Computed values

Task: estimate the HSE06+rVV10 on r²SCAN+rVV10 geometries result for one Ga atom on suspended single-layer 1T-HfSe2 with a closest-spaced pair of V_Se, one per face (adsorption site, 46-atom periodic sheet) (remark: the spin state depends on the k-mesh).
Answer: energy of the highest occupied state referenced to the atom-side vacuum level -4.98 eV and LUMO level, with the atom-side vacuum level as zero -4.66 eV

Q: What does rev-vdW-DF2 give for *CH3CHCH2N(CH3)CH3 → *CH3CHCHN(CH3)CH3 + *H on Ni2Al3(10-11) (Al-terminated)?
A: The C–H distance in the transition state, breaking bond is 1.79 Å, the TS imaginary mode frequency with a frozen slab (absolute value) is 362 1/cm, the net Bader charge on the adsorbate in the activated complex is -0.83 e and the ΔE_ZPE‡ for the forward reaction is -0.18 eV.

Q: What does r²SCAN+rVV10 give for one Si atom on free-standing graphene with a 21.8° tilt boundary of pentagons and heptagons (saddle-point configuration for penetration) (remark: bonds of the sheet break open)?
A: The net spin magnetic moment μ_s is 0.00 μ_B.

Task: estimate the one-shot HSE06 on r²SCAN+rVV10 orbitals and geometries result for an unsupported ultrathin film of rutile-phase TiO2 (P42/mnm) consisting of 6 cation planes parallel to (110) (2×1 cell, bare, 1 Be on Ti sites and 1 O vacancy per 38 Å² cell, dopants in the outermost cation layer) (remark: not checked against measurements; the k-mesh can miss a band edge).
Answer: IP (surface near the dopants) 8.42 eV and IE (face away from the dopants) 8.32 eV

Task: estimate the r²SCAN result for In_Zn-doped Zn2SnO4 (P4122) at 3.12% Zn-site occupancy, 7.7×10²⁰ cm⁻³ (ordered array of neutral impurities, 6 nearest-neighbor O, pure host's r2SCAN lattice, local symmetry 2, spin-orbit coupling neglected) (remark: the same calculation in HSE06 missed its lab check; another form is close in energy, and other methods may prefer it).
Answer: calculated bandgap shift upon doping, measured between the host-like band edges -0.046 eV

Task: estimate the LDA on r²SCAN+rVV10 geometries result for the short-circuited Ru(0001)/Pca2_1-HfO2(111)/Ru(0001) heterostructure (6 cation planes thick, hcp Ru strained to fit the film, abrupt single-domain model, polarization counted from cubic fluorite, with 1/2 F added for each outermost cation at its top interface, at the top electrode) (remark: the same calculation in r2SCAN+rVV10 missed its lab check; includes any change in the interface's bonding).
Answer: change in the interfacial barrier E_C − E_F on ferroelectric switching (P away from minus toward the electrode) 0.32 eV

Q: What does r²SCAN give for substitutional Pt on the Ru site in amorphous Ru80P20 (site-averaged) (remark: not checked against measurements; a learned potential made the glass; sites were chosen for an easy hop of the host's atom)?
A: The vacancy binding energy, E_b, with a neighbouring Ru vacancy (positive if attractive) is 0.24 eV and the vacancy exchange barrier with a neighboring Ru vacancy is 1.00 eV.

Q: What does r²SCAN give for an In atom (bonded to 6 O; 3.95 Å from the defect) at an O vacancy holding one H (charge +1; as H on metal; the missing O was bonded to 4 In; nearest metals In at 2.0 Å, In at 2.3 Å, In at 2.4 Å, In at 2.8 Å and In at 4.0 Å) in amorphous In2O3 (remark: such values missed their lab check, which had only other elements; a learned potential made the glass)?
A: The nuclear quadrupole interaction constant C_Q(¹¹⁵In) is -154 MHz and the electric field gradient asymmetry parameter is 0.78.

Q: What does GGA-PBEsol give for Cu-for-Si substitution at the fluorite CoSi2 Σ3 (112)[1-10] STGB (area per solute atom of 1.04 nm²) (remark: not checked against measurements; the fracture surfaces are metastable)?
A: The Rice-Wang ΔW_sep per solute, most favorable free-surface site on either side of the fracture (< 0 embrittling) is -0.17 eV.

Task: estimate the ωB97X-D3(BJ) result for the gas-phase oxidative addition TaHCp2 + SiH4 → TaH2(SiH3)Cp2.
Answer: reaction entropy change ΔS at 298 K and a pressure of 1 bar -163.5 J/(mol K) and vibrational zero-point term in Δ_rH 14.8 kJ/mol

Task: estimate the PBEsol on r²SCAN geometries result for an extra Hf atom in amorphous Ti42Si8N50 (relaxed from the largest voids, mean over sites) (remark: the same calculation in r2SCAN missed its lab check; a learned potential made the glass; some hops end in hardly any well; single hops understate the barrier to diffusion).
Answer: lowest single-hop migration barrier 1.68 eV and insertion energy at the transition state of the easiest hop, with respect to bulk Hf -0.39 eV

Q: What does GGA-PBEsol give for randomly distributed substitutional Mg on Al sites in cubic ScAl3 (No. 221) (12.0 defects per 100 lattice sites, i.e. 16% of the Al sublattice)?
A: The shortest Mg–Mg distance is 2.92 Å, the d_min(Mg–Sc) is 2.87 Å, the d_min(Mg–Al) is 2.87 Å, the shortest Sc–Sc distance is 3.95 Å, the d_min(Sc–Al) is 2.81 Å and the shortest Al–Al distance is 2.84 Å.

Task: estimate the HISS result for O interstitial close to the Si(001)/HfO2 interface (7.1 Å into the amorphous HfO2 from interface 2, the lower (001) face of Si against HfO2, bonded to 2 Hf + 1 O at charge 0, bonded to 3 Hf at charge -2, Fermi level at the VBM of Si, against O2 molecules) (remark: one site in one model; includes a wider rearrangement of the stack; not converged with the cell's size; its depth differs with its charge; not checked against measurements).
Answer: ΔE_f, charge state -2 -0.99 eV

Task: estimate the r²SCAN result for a Ga atom (bonded to 4 O; 3.57 Å from the defect) at an O vacancy holding one H (charge -1; as H on metal; the missing O was bonded to 2 Ga and 1 Zn; nearest metals Ga at 1.4 Å, Ga at 2.0 Å, Zn at 2.0 Å, Ga at 3.3 Å and Ga at 3.5 Å) in amorphous oxide of Ga and Zn in the atomic ratio 1:1 (remark: such values missed their lab check; a learned potential made the glass; metals trap two of the electrons; includes a lasting rearrangement of the glass).
Answer: ⁷¹Ga NMR quadrupolar coupling parameter C_Q -9.3 MHz and electric field gradient asymmetry parameter 0.74

Task: estimate the r²SCAN result for a F-on-O substitution paired with a Hf-on-Zr substitution in monoclinic ZrO2 (No. 14) (charge +1, on the O site with 3 Zr at 2.05 to 2.16 Å, atom: F with 1 Hf at 2.15 Å, 2 Zr at 2.21 to 2.31 Å and 6 O at 2.51 to 2.78 Å, part of the defect).
Answer: F Bader charge q (ground state) -0.80 e

Q: What does LAK + Landauer transport give for Sn-for-Al substitution at the (211) twin boundary in θ-CuAl2 (solute coverage of 2.71 nm⁻²) (remark: the same calculation in r2SCAN missed its lab check on pure metals' clean boundaries; may include another fault beside the boundary; may not be converged)?
A: The solute-induced increase in specific grain boundary resistance is 0.022 fΩ m², the Sharvin-corrected specific resistance is 0.970 fΩ m², the electron reflection coefficient R (mean) is 47.5 % and the area-normalised Landauer conductance, G/A is 0.4897 ×10¹⁵ S/m².

Task: estimate the HSE06 + one-dimensional multiphonon theory result for Pt on Ga's site in zinc-blende GaP (F-43m) (net spin 2 μB at charge +1 and 3 μB at charge 0) (remark: the spin is unsure; from an extrapolated curve; such values missed their lab check badly, and real capture can be far faster).
Answer: direct nonradiative multiphonon hole capture cross section at T = 300 K, initial charge state 0 6.6e-15 cm², direct nonradiative multiphonon hole capture cross section at T = 150 K, initial charge state 0 3.8e-15 cm², direct nonradiative multiphonon hole capture cross section at T = 450 K, initial charge state 0 8.9e-15 cm², direct multiphonon hole capture coefficient at 300 K for the defect in charge state 0 9.5e-08 cm³/s and local Arrhenius activation energy of the cross-section for capturing a hole at charge 0, near 300 K 0.02 eV

Q: What does PBEsol on HSE06 geometries give for a Hf-on-La substitution paired with a Zr-on-La substitution in A-La2O3 (charge +1, spin 1/2, about Cs symmetry, nucleus: Zr with 5 O at 2.05 to 2.16 Å, part of the defect and with the most spin) (remark: this charge is never the stable one; the isotropic part lacks core polarization)?
A: The Zr-91 spin-dipolar hyperfine constant A_dip (A∥ = A_iso + 2A_dip) is -6.78 MHz.

Task: estimate the r²SCAN result for a Zn atom (with a share of the trapped electrons; neighbours O at 1.93, 1.98 and 2.07 Å; nearest metal Zn at 2.43 Å; 1.5 Å from the defect) at an O vacancy (charge 0; the missing O was bonded to 1 In and 3 Zn; nearest metals Zn at 1.3 Å, Zn at 1.5 Å, Zn at 2.1 Å, In at 2.6 Å and In at 3.4 Å) in amorphous oxide of In and Zn in the atomic ratio 1:5 (remark: such values missed their lab check; a learned potential made the glass; includes a lasting rearrangement of the glass).
Answer: nuclear quadrupole coupling constant C_Q of ⁶⁷Zn -13.1 MHz and electric field gradient asymmetry parameter 0.89

Task: estimate the HSE06 on r²SCAN+rVV10 geometries result for wurtzite-type AlN doped with silicon on 8.33% of the cation sites and carbon on 8.33% of the anion sites (stress-free, one Al44Si4C4N44 SQS, homogeneous ferroelectric reversal along the path through the layered-hexagonal nonpolar reference) (remark: not checked against measurements).
Answer: polarisation switching barrier 271.0 meV per formula unit

Task: estimate the r²SCAN result for mode I cleavage on (111) in orthorhombic TiSi2 (No. 70) (C54 cell with b < a < c, bulk interplanar distance d = 0.93 Å at the cut, Si top layer on both cleavage surfaces) (remark: not checked against measurements; r2SCAN probably overstates the clean faces' magnetism).
Answer: ideal work of separation W_sep to create two unrelaxed surfaces 4.38 J m-2, ideal cleavage strength (rigid separation) 29.1 GPa, opening δ at σ_max 0.6 Å and unrelaxed work of separation per bond broken 0.56 eV

Task: estimate the r²SCAN result for an O atom (bonded to 4 Ga; 2.68 Å from the defect) at interstitial H (charge -1; as H on metal; nearest metals Ga at 1.6 Å, Ga at 1.8 Å, Ga at 2.9 Å, Ga at 3.1 Å and In at 3.2 Å) in amorphous oxide of In and Ga in the atomic ratio 1:2 (remark: such values missed their lab check; a learned potential made the glass; usually not the lowest form at this charge; includes a lasting rearrangement of the glass).
Answer: ¹⁷O C_Q -2.52 MHz and electric field gradient asymmetry parameter 0.79

Task: estimate the HISS result for N on Ge's site with added H near the interface of pseudomorphic Si0.5Ge0.5 on Si(001) (3.1 Å deep in Si0.5Ge0.5, measured from interface 1) (remark: one site in one model; one charge is only metastable; the passivant doesn't stay bonded at the defect; the same calculation in HSE06 missed its lab check).
Answer: thermodynamic charge transition level ε(-1/-2) referenced to the Si0.5Ge0.5 valence band maximum 1.50 eV

Task: estimate the PBEsol on r²SCAN geometries result for vacancy-mediated migration of In in cubic NbC (No. 225) (on the Nb sublattice, in a pair with one Nb vacancy) (remark: the same calculation in r2SCAN missed its lab check; the ideal crystal is unstable in this method; an upper bound).
Answer: Q at fixed vacancy concentration 3.82 eV